Simulation summary

- TiN(111) covered by a complete O layer continuing the N sublattice, with H on one third of the O atoms, inhibitor layer of 3-hexyne (bound by hexyne + H* → C6H11*), 1.62 nm² periodic slab, molecular surface concentration 0.6 nm⁻²: r2SCAN+rVV10 mean C-O bond length to the surface 1.41 Å, mean Bader (QTAIM) charge of a molecule's largest adsorbed fragment 0.61 e, Δμ per cell vs. the uninhibited surface (positive for positive end outward) 0.04 e Å